Computed values

Ge–Si bond cleavage in GeH2(SiH3)-SiH3 (a cluster model of SiGe) by OH⁻ in aqueous solution, 4 further explicit waters, etchant at 1 mol/L, direct path with no adduct / LC-ωPBE-D3(BJ)/SMD//B3LYP-D4 (remark: this method missed its lab check) / Gibbs free energy of the reactant complex relative to the separated reactants at 25 °C 30.1 kJ mol⁻¹ / relative Gibbs energy ΔG of the intermediate (bond cleaved, incoming group bound to the central atom, 25 °C, separated reactants as zero) 120.2 kJ mol⁻¹ / ΔG‡(TS2, H transfer) measured from the separated reactants at 25 °C 129.9 kJ mol⁻¹ / Gibbs free energy change from the separated reactants to the product complex at 25 °C 30.0 kJ mol⁻¹
single Si adatom on a clean WC(0001) slab terminated by W / rev-vdW-DF2 (remark: not checked against measurements) / E_ad, free-atom reference (negative for exothermic adsorption) -5.024 eV
MgO (space group Fm-3m), Ca on Mg's site next to a vacancy of Mg, in the lowest form on its migration path / HSE (remark: not checked against measurements) / minimum eigenvalue of the elastic dipole tensor P(q = -2), electron chemical potential at the VBM (positive for a defect that expands the host) 12.8 eV / middle of the three eigenvalues of the elastic dipole P, charge state q = -2, Fermi level pinned at the VBM, P > 0 for expansion 14.6 eV / highest elastic dipole principal value for the defect with charge -2, Fermi level at the top of the valence band (expansion positive) 16.8 eV
single Sn atom adsorbed on Pt(111) / r²SCAN+rVV10 (remark: this method missed its lab check on metal adatoms; the program warned about an electronic state) / E_ad, free-atom reference (negative for exothermic adsorption) -5.444 eV
dissociation of adsorbed RhO(CH2CHCHCH2) into adsorbed Rh(CH2CHCHCH2) and O on Rh(100) / rev-vdW-DF2 (remark: this method puts whole depositions too far uphill) / energy change of the surface reaction, each species adsorbed on its own -0.02 eV
MgCp2 adsorbed on hydroxylated β-Ga2O3(010), with 5.8 terminal OH and 5.8 bridging OH per nm², coverage 0.73 per nm², intact / rev-vdW-DF2//r²SCAN+rVV10 (remark: not checked against measurements; partly dissociated, with a bond stretched by over 18%) / E_ad (negative values indicate attraction to the surface) -1.44 eV
the reaction H2O* + O* → 2 OH* on Al-terminated Ni2Al3(10-11) / r²SCAN+rVV10//rev-vdW-DF2 (remark: not checked against measurements) / energy change of the surface reaction, each species adsorbed on its own -0.78 eV
C (space group Fd-3m, no. 227), defect pair of a substitutional sulfur impurity and a substitutional sulfur impurity, charge +1, spin 1/2, about C2h symmetry, nucleus: C with 4 C at 1.52 to 1.56 Å, 2.91 Å from the atom with the most spin, mean of 4 alike / r²SCAN on HSE06 geometries (remark: in a test radical the isotropic part was over 25% off the all-electron value) / ¹³C Fermi contact term a 12.6 MHz / anisotropic ¹³C HFC A_aniso (A∥ = A_iso + 2A_aniso) 0.51 MHz
HfZrO4 (space group Pc, no. 7), defect pair of a hydrogen interstitial defect and substitutional tungsten on the hafnium site, polar orthorhombic phase, Hf and Zr in alternate (001) planes, charge 0, spin 1/2, about C1 symmetry, nucleus: O with 1 Hf at 2.10 Å, 1 H at 2.11 Å, 2 Zr at 2.15 to 2.26 Å and 1 W at 2.22 Å, 2.22 Å from the atom with the most spin / HSE / isotropic ¹⁷O hyperfine constant A_iso 4.97 MHz / ¹⁷O dipolar hyperfine coupling T (A∥ = a_iso + 2T) -2.40 MHz / nuclear quadrupole coupling constant of ¹⁷O -3.53 MHz / asymmetry parameter η 0.32 / N↑ − N↓ in the atom's Voronoi cell 0.015 electrons / s-orbital spin population in the atom's PAW sphere -0.001 electrons
gaseous LaCl3(OMe2), name: trichloro(dimethyl ether)lanthanum / CCSD(T)//ωB97X-D3(BJ) (remark: not checked against measurements) / vertical ionisation energy (VIE) 10.78 eV / IP_ad 9.68 eV / adiabatic electron affinity (AEA) 0.68 eV / vertical electron detachment energy of the anion 1.24 eV
2H-MoTe2 (P63/mmc) with Se on 6.25% of the Te sites (1.6×10²¹ cm⁻³), bulk layered crystal, periodic array of neutral dopants, at the undoped r2SCAN+rVV10 lattice, no spin-orbit coupling / TASK on r²SCAN+rVV10 geometries (remark: not checked against measurements) / separation of the K conduction valley above the conduction band edge in the pristine host 0.027 eV / energy depth of the K valence valley under the valence band edge, undoped host 0.038 eV / doped-minus-undoped depth of the valence valley at K below the valence band edge 0.046 eV
TaAs (space group I41md), free-standing 1.17 nm thick (001) film, 8 atomic layers, unlike faces with the top one Ta-terminated, with 8.4 H atoms/nm² adsorbed in an ordered layer on the top face, 300 K, current along the less conductive in-plane <100> axis / PBEsol + non-self-consistent spin-orbit coupling on rescaled r²SCAN geometries (remark: not checked against measurements) / ballistic-limit G/W 4.50 G₀/nm / area-normalized ballistic conductance 0.299 ×10¹⁵ S/m² / conductance per unit cross section relative to bulk in the ballistic limit 9.06 / electrical conductivity normalized to the bulk value for the same constant relaxation time 6.34